DFT results

- amorphous Ge33Se67 (at.%): HSE06 hybrid DFT (remark: a learned potential made the glass) theoretical gap without tail states 2.24 eV
- amorphous Ge40Se60 (at.%): HSE06 hybrid DFT (remark: a learned potential made the glass) theoretical gap without tail states 2.09 eV